Computed values

| Crystal | Symmetry | Functional | Remark | Sn2TiSe6–Sn2TiTe6 mixing energy (P-31m endmembers as reference) [meV atom⁻¹] |
|---|---|---|---|---|
| Sn2TiTe2Se4 | C2/m | DFT-LDA | doubtful: it includes the strain energy of another functional's geometry | 3.714 |